Crystal	Space group	Case	Theory	Remark	Result
ordered In0.25Al0.75P	#215	Mg_Al, atomically ordered alloy	r2SCAN meta-GGA	this charge state isn't settled	minimum Mg–P interatomic distance in charge state 0 2.46 angstrom; distance of the Mg atom from the lattice site, charge 0 0.12 angstrom
ordered In0.5Al0.5P	#115	Mg_In	DD-RSH-CAM	this charge state isn't settled	minimum Mg–P interatomic distance in charge state 0 2.48 angstrom; distance of the Mg atom from the lattice site, charge 0 0.06 angstrom; minimum Mg–P interatomic distance in charge state -1 2.50 angstrom; distance of the Mg atom from the lattice site, charge -1 0.01 angstrom